Calculated properties

[LAK with a full core hole on r2SCAN geometries] amorphous In-Ga-Zn oxide (In:Ga:Zn = 1:3:6), O atom (neighbours Ga at 1.96 Å (which has 4 O), Ga at 1.98 Å (4 O), Zn at 1.98 Å (4 O), Zn at 2.24 Å (4 O); 2.81 Å from the defect) at an O vacancy (charge +2; the missing O was bonded to 2 Ga and 2 Zn; nearest metals Zn at 2.1 Å, Ga at 2.5 Å, Zn at 2.5 Å, Ga at 3.3 Å and Ga at 3.3 Å), 1 eV broadening, energy scale calibrated to ZnO's measured peak (remark: not checked against measurements; a learned potential made the glass; includes a lasting rearrangement of the glass): O K-edge XAS peak cross-section (1st of 3 peaks) = 1.12 Mb, σ_peak (O K-edge, 2nd of 3 peaks) = 1.00 Mb, σ_abs at the 3rd of 3 O K-edge peaks = 0.46 Mb
[rev-vdW-DF2] CH₃C(CH₃)NH adsorbed on the (10-11) facet of Ni₂Al₃ with Al as the terminating layer: smallest bond length between C of the adsorbate and Al of the surface = 2.13 Å, smallest bond length between N of the adsorbate and Al of the surface = 1.97 Å, length of the C–C bond in the adsorbed state = 1.53 Å, d_C–N of the adsorbed species = 1.52 Å
[DFT-PBEsol] clean Si(001)-2×1, band of the Ge-H stretch of GeH bonded to three Si (one mode per cell) at the reacting site after the step NH3(g) → NH2* + H* (at neighbouring atoms of two dimers in one row (bare Ge and bare Ge)), 2.4 nm² cell (remark: the product may have lower forms): mean bond distance of the stretching bonds = 1.540 Å
[LAK on r2SCAN geometries] amorphous ternary oxide containing indium and zinc in a mole ratio of 1 to 1, Zn atom (bonded to 4 O; 3.54 Å from the defect) at interstitial H (charge -1; as a hydroxyl; nearest metals Zn at 2.5 Å, Zn at 2.5 Å, In at 2.6 Å, In at 2.9 Å and In at 3.1 Å) (remark: such values missed their lab check; a learned potential made the glass; it may ionize in a larger cell; metals trap two of the electrons, and in HSE06 such forms are almost never as stable as charge +1; includes a lasting rearrangement of the glass): C_Q (e²qQ/h) of ⁶⁷Zn = 26.6 MHz
[r2SCAN with semicore states] amorphous ternary oxide containing gallium and zinc in a mole ratio of 5 to 1, O atom (bonded to 3 Ga at 1.84 to 1.96 Å), defect-free quenched configuration #8 (remark: such values missed their lab check; a learned potential made the glass): oxygen-17 quadrupolar coupling C_Q = 4.86 MHz
[r2SCAN on r2SCAN+rVV10 geometries] uncovered (111) face of platinum, surface Pt atom (bonded to H and 9 Pt; level with the adsorbate-free surface's top heavy atom; one of 3 alike) beside adsorbed atomic H, adsorption density 0.94 nm⁻²: Bader charge on Pt in the ground state = -0.03 e, Pt Bader charge (core-hole state, incl. hole charge) = 0.03 e
[G0W0@ωB97X-D3(BJ)//ωB97X-D3(BJ)] gaseous ZrF2Cl, name: chlorodifluorozirconium (remark: not checked against measurements): BE of occupied level 7 (levels counted from the highest, degeneracies grouped) = 24.6 eV, BE of occupied level 8 (levels counted from the highest, degeneracies grouped) = 34.7 eV, BE of occupied level 9 (levels counted from the highest, degeneracies grouped) = 35.6 eV, BE of occupied level 10 (levels counted from the highest, degeneracies grouped) = 38.0 eV, BE of occupied level 11 (levels counted from the highest, degeneracies grouped) = 39.1 eV, BE of occupied level 12 (levels counted from the highest, degeneracies grouped) = 39.2 eV
[G0W0@ωB97X-D3(BJ)//ωB97X-D3(BJ)] gaseous Rh(hfac), name: (hexafluoroacetylacetonato)rhodium (remark: not checked against measurements; a ground state's spin is unsure): BE of occupied level 1 (levels counted from the highest, degeneracies grouped) = 8.8 eV, BE of occupied level 2 (levels counted from the highest, degeneracies grouped) = 9.0 eV, BE of occupied level 3 (levels counted from the highest, degeneracies grouped) = 9.2 eV, BE of occupied level 4 (levels counted from the highest, degeneracies grouped) = 9.4 eV, BE of occupied level 5 (levels counted from the highest, degeneracies grouped) = 10.0 eV, BE of occupied level 6 (levels counted from the highest, degeneracies grouped) = 10.0 eV
[HISS] a Ga vacancy near the interface of HfO2 on GaAs(110), 7.1 Å into the GaAs from interface 2, the lower (110) face of GaAs against HfO2, at a site bonded to 4 As, Fermi level at the VBM of GaAs, against α-Ga (remark: one site in one model; a hybrid's energy for a metal is a doubtful reference; not checked against measurements): formation energy (q = -1) = 4.82 eV, formation energy (q = -2) = 5.40 eV, formation energy (q = -3) = 6.29 eV
[RPBE//rev-vdW-DF2] Ni(CH₂CHCH₂)₂ adsorbed on the (100) facet of NiAl with Al as the terminating layer (remark: the same calculation in rev-vdW-DF2 missed its lab check): energy of adsorption (negative = exothermic) = -2.12 eV, formation energy referenced to solid Ni and gas-phase CH₄ and H₂ = 5.64 eV
[ωB97M-V/C-PCM//B3LYP-D4] hydrolysis of the Ge-Ge bond in GeH₂(GeH₃)-GeH₃ (a cluster model of germanium) in aqueous solution, etchant at 1 mol/L, no additional explicit waters, direct adduct-free path (remark: this method missed its lab check; ωB97M-V's barriers for Ge and SiGe are far above those from measured etch rates): largest free energy barrier at 25 °C measured from the reactants or any preceding minimum = 201.8 kJ mol⁻¹, log10 k (Eyring, per bond, k in s⁻¹, 25 °C, pure water) = -22.6
[PBEsol on HSE06 geometries] beta-gallium sesquioxide, N substitutional on O adjacent to a Ge substitutional on Ga, charge +1, spin 1/2, on the Ga site with 4 O at a mean 1.84 Å and the O site with 3 Ga at a mean 1.87 Å, about C1 symmetry, nucleus: O with 3 Ga at 1.84 to 1.94 Å, 2.93 Å from the atom with the most spin: isotropic ¹⁷O hyperfine constant A_iso = -2.78 MHz, A_dip(¹⁷O) (A∥ = A_iso + 2A_dip) = -7.65 MHz, e²qQ/h for ¹⁷O = 5.78 MHz, spin density integrated over the atom's Voronoi cell = 0.046 electrons
[DFT-HSE06] O vacancy near the amorphous La₂O₃/amorphous HfO₂ interface, mixed Hf/La coordination (3 Hf, 1 La), 1.2 Å inside a-HfO₂ from interface 2, E_F at the top of the a-La₂O₃ valence band, μ set by molecular O₂ (remark: one site in one model; not checked against measurements): formation energy (q = +1) = 2.40 eV, formation energy (q = 0) = 6.26 eV
[HSE06 on r2SCAN geometries] amorphous ternary oxide containing indium and zinc in a mole ratio of 2 to 1, O atom (bonded to 2 In and 2 Zn; 2.60 Å from the defect) at an O vacancy holding two H (charge 0; as two H on metals; the missing O was bonded to 4 In; nearest metals In at 2.1 Å, In at 2.3 Å, In at 2.4 Å, In at 2.8 Å and Zn at 3.7 Å) (remark: such values missed their lab check; a learned potential made the glass): oxygen-17 quadrupolar coupling C_Q = 3.30 MHz
[DD-PBE0 on HSE06 geometries] α-Al2O3 (space group R-3c), Ge on Al's site next to La on Al's site, charge +2, spin 1/2, about C1 symmetry, nucleus: Al with 6 O at 1.78 to 2.24 Å, 2.24 Å from the atom with the most spin: aluminum-27 nuclear quadrupole coupling eQV_zz/h = -8.34 MHz, spin density integrated over the atom's Voronoi cell = -0.007 electrons
[HSE06+rVV10 on r2SCAN+rVV10 geometries] single Re atom on freestanding monolayer 1H-WSe₂ with one W and its six coordinating Se atoms removed (remark: the same calculation in r2SCAN+rVV10 missed its lab check; the empty opening is metastable): E_b at the lowest-energy site, relative to the free atom (positive = bound) = 7.30 eV, energy of the lowest-energy site referenced to the adatom on the pristine sheet = -6.75 eV
[r2SCAN-D4/SMD//B3LYP-D4] aqueous cleavage of the Si-O bond of Si(OSiH3)2(O⁻)-OSiH3 (a cluster model of SiO2 in an alkali) by H3PO4, with 3 extra explicit water molecules and 1 M etchant, via an associative route (remark: this method missed its lab check; the change with temperature is unreliable): log10 of the Eyring rate constant per bond (s⁻¹) at 80 °C and 1 M etchant = 4.2, log10 of the Eyring rate constant per bond (s⁻¹) at 160 °C and 1 M etchant = 5.7
[r2SCAN ΔSCF on r2SCAN+rVV10 geometries] (101) face of alpha-cristobalite SiO₂ carrying 4.9 hydroxyls per square nanometre as single silanols, C atom (in C16H41N4Nb; bonded to 2 H, N and C; C-N 1.50 Å, C-C 1.51 Å) of reacted Nb(NtBu)(NEt2)3 (turned into C16H41N4Nb (with H2 from the slab, on O)), adsorption density 0.61 nm⁻² (remark: not checked against measurements; other products may be lower): core-level C 1s binding-energy shift (relative to C bonded to 2 H, N and C in gaseous Nb(NtBu)(NEt2)3, a mean over 6 such atoms) = 0.03 eV, initial-state part of the C 1s shift (relative to C bonded to 2 H, N and C in gaseous Nb(NtBu)(NEt2)3, a mean over 6 such atoms) = 0.68 eV, final-state (screening) part of the C 1s shift (relative to C bonded to 2 H, N and C in gaseous Nb(NtBu)(NEt2)3, a mean over 6 such atoms) = -0.65 eV
[ωB97M-V//r2SCAN+rVV10] chlorine-terminated Si(001)-2×1 surface, reaction SiH4(g) + Cl* → H* + SiH3Cl(g) (exchange with a surface group; the two bonds swap partners) at a surface Ge atom next to Ge, 2.36 nm² supercell (remark: not checked against measurements; a higher saddle may lie on the way; other bonds change too; the saddle covers only a later part of the step; the saddle covers only part of the step): reverse activation barrier measured from the adsorbed final state = 1.53 eV
[HISS] interstitial H near the interface of amorphous HfO2 on monolayer WSe2, 5.3 Å into the amorphous HfO2 from interface 1, bonded to 1 O at charge +1, bonded to 3 Hf at charge -1 (remark: one site in one model; shallow levels aren't counted; its depth differs with its charge): equilibrium charge state at E_F = E_VBM of monolayer WSe₂ = 1 e, net charge of the most stable defect state when the Fermi level is aligned with the CBM of the WSe₂ monolayer = -1 e
[HSE06 on r2SCAN geometries] lead-doped In₂O₃ (Ia-3) with [Pb_In] = 1.9×10²¹ cm⁻³ (6.25% of that sublattice), charge-neutral periodic doping, site bonded to 6 oxygen atoms, cell fixed to the undoped r2SCAN lattice, dopant site symmetry 2, no spin-orbit interaction (remark: not checked against measurements): calculated band gap of the pristine host = 2.587 eV
[DFT-PBEsol] zb-AlN:Be,Ge with Be on 4.17% and Ge on 4.17% of cation sites, fully relaxed, single Al₄₄Be₂Ge₂N₄₈ SQS (remark: not checked against measurements): E − E_wz = 48.7 meV per formula unit
[G0W0@ωB97X-D3(BJ)//ωB97X-D3(BJ)] gaseous PMe2(NiPr2), name: (diisopropylamino)dimethylphosphine (remark: not checked against measurements): BE of occupied level 18 (levels counted from the highest, degeneracies grouped) = 22.2 eV, BE of occupied level 19 (levels counted from the highest, degeneracies grouped) = 22.9 eV, BE of occupied level 20 (levels counted from the highest, degeneracies grouped) = 23.8 eV, BE of occupied level 21 (levels counted from the highest, degeneracies grouped) = 24.9 eV, BE of occupied level 22 (levels counted from the highest, degeneracies grouped) = 27.9 eV
[LAK on r2SCAN geometries] amorphous phase of In-Ga-Zn-O with 1:1:4 cation stoichiometry, Zn atom (bonded to 5 O; 3.86 Å from the defect) at an O vacancy holding one H (charge +1; as H on metal; the missing O was bonded to 2 In and 2 Zn; nearest metals In at 1.9 Å, Zn at 2.0 Å, Zn at 2.2 Å, In at 3.0 Å and Ga at 3.0 Å) (remark: such values missed their lab check; a learned potential made the glass): C_Q (e²qQ/h) of ⁶⁷Zn = -30.6 MHz